We ran PET-MAD-S 1.6 (machine-learned potential) on rhombohedral AsAuBrSb [R3m, #160] and found that its elastic stiffness c11 is 38.65 GPa, its elastic stiffness c12 is 21.18 GPa, its elastic stiffness c13 is 13.64 GPa, its elastic stiffness c33 is 35.89 GPa and its elastic stiffness c44 is -0.82 GPa. When LiNiGa2 [Fm-3m] is calculated with SevenNet-0 (machine-learned potential), the elastic stiffness c11 is 78.55 GPa, the elastic stiffness c12 is 82.80 GPa and the elastic stiffness c44 is 28.49 GPa. When tetragonal AlCo2Ti [P4/mmm, #123] is calculated with EAM (force field), the elastic stiffness c11 is 175.8 GPa, the elastic stiffness c12 is 23.62 GPa, the elastic stiffness c13 is 114.0 GPa, the elastic stiffness c33 is 174.3 GPa and the elastic stiffness c44 is 67.38 GPa. When trigonal C3Ge2Si4Zr [P3m1, #156] is calculated with MACE-MPA-0 (machine-learned potential), the elastic stiffness c11 is 230.8 GPa, the elastic stiffness c12 is 99.64 GPa, the elastic stiffness c13 is 74.07 GPa, the elastic stiffness c33 is 258.6 GPa and the elastic stiffness c44 is -14.23 GPa. We ran PET-OMat-S (machine-learned potential) on trigonal Al2Cd [P-3m1, #164] and found that its elastic stiffness c11 is 93.32 GPa, its elastic stiffness c12 is 64.72 GPa, its elastic stiffness c13 is 53.33 GPa, its elastic stiffness c33 is 72.58 GPa and its elastic stiffness c44 is 5.20 GPa. When hexagonal AsSnTb [P-6m2, #187] is calculated with MACE-MPA-0 (machine-learned potential), the elastic stiffness c11 is 75.76 GPa, the elastic stiffness c12 is 127.4 GPa, the elastic stiffness c13 is 32.14 GPa, the elastic stiffness c33 is 74.34 GPa and the elastic stiffness c44 is 16.56 GPa. When cubic AuTi [Pm-3m, #221] (fixed TiZn cell) is calculated with MACE-MPA-0 (machine-learned potential), the elastic stiffness c11 is 210.0 GPa, the elastic stiffness c12 is 223.2 GPa and the elastic stiffness c44 is 119.2 GPa. We ran SevenNet-l3i5 (machine-learned potential) on cubic IrRu [Pm-3m, #221] (remark: doubtful: the cell is unstable against strain in DFT) and found that its elastic stiffness c11 is 218.4 GPa, its elastic stiffness c12 is 297.6 GPa and its elastic stiffness c44 is 190.8 GPa. We ran PET-OMat-S (machine-learned potential) on NbW3 [Pm-3m] (on the lattice of NbZn3) and found that its elastic stiffness c11 is 140.8 GPa, its elastic stiffness c12 is 508.0 GPa and its elastic stiffness c44 is -70.52 GPa. We ran SevenNet-l3i5 (machine-learned potential) on Heusler Co2MnSb [Fm-3m, #225] and found that its elastic stiffness c11 is 160.4 GPa, its elastic stiffness c12 is 168.5 GPa and its elastic stiffness c44 is 78.62 GPa. We ran PET-OMat-S (machine-learned potential) on cubic CuNb3 [Pm-3m, #221] and found that its elastic stiffness c11 is 100.9 GPa, its elastic stiffness c12 is 182.4 GPa and its elastic stiffness c44 is 42.22 GPa. We ran PET-OMat-S (machine-learned potential) on cubic CrMoSe6 [Fm-3m, #225] and found that its elastic stiffness c11 is 104.0 GPa, its elastic stiffness c12 is 24.76 GPa and its elastic stiffness c44 is -5.13 GPa. We ran SevenNet-0 (machine-learned potential) on cubic AuCu2Ti [F-43m, #216] and found that its elastic stiffness c11 is 121.9 GPa, its elastic stiffness c12 is 144.8 GPa and its elastic stiffness c44 is 24.50 GPa. When trigonal SSiSr3 [P3m1, #156] is calculated with MACE-MPA-0 (machine-learned potential), the elastic stiffness c11 is 33.25 GPa, the elastic stiffness c12 is 34.04 GPa, the elastic stiffness c13 is 1.37 GPa, the elastic stiffness c33 is 29.18 GPa and the elastic stiffness c44 is -34.69 GPa. We ran PET-OMAD-S (machine-learned potential) on tetragonal Mg [I4/mmm, #139] and found that its elastic stiffness c11 is 31.60 GPa, its elastic stiffness c12 is 36.29 GPa, its elastic stiffness c13 is 33.92 GPa, its elastic stiffness c33 is 37.49 GPa and its elastic stiffness c44 is 31.42 GPa. We ran MACE-MPA-0+D3(BJ) (machine-learned potential) on trigonal GaInS6Sc2 [P-3m1, #164] and found that its elastic stiffness c11 is 92.65 GPa, its elastic stiffness c12 is 106.4 GPa, its elastic stiffness c13 is 32.20 GPa, its elastic stiffness c33 is 139.6 GPa and its elastic stiffness c44 is 23.49 GPa.